## Mg2GeSiO6 (No. 146), Cu_Mg center (site 2 of 2), 1 in every 8 substituted
LDA results
calculated widest gap in the density of states around EF: 3.279 eV
calculated electronic gap between occupied and empty levels: 0.000 eV

## Li2TaNbO6 (R3)
LDA results
calculated widest gap in the density of states around EF: 3.463 eV
calculated electronic gap between occupied and empty levels: 3.463 eV